Simulation summary

crystal, symmetry, theory, remark, Pugh's ductility index (B/G), longitudinal sound velocity [km s⁻¹], sound velocity v_T (shear mode) [km s⁻¹], average sound velocity [km s⁻¹], Debye temperature T_D [K], "κ_L,min [W/m-K]"
Ti5Mn4Al, P4/mmm, r2SCAN, "metallic, and in good metals electrons carry most of the heat", 1.71, 5.71, 3.27, 3.63, 448, 1.2
AlCoRuTa, F-43m, r2SCAN, "metallic, and in good metals electrons carry most of the heat", 2.11, 5.82, 3.14, 3.50, 434, 1.2
AgGe5Y8, I-4, r2SCAN, "metallic, and in good metals electrons carry most of the heat", 2.19, 4.46, 2.37, 2.65, 270, 0.60
LaNiN, P42/mmc, r2SCAN, "metallic, and in good metals electrons carry most of the heat", 2.82, 5.23, 2.57, 2.88, 338, 0.89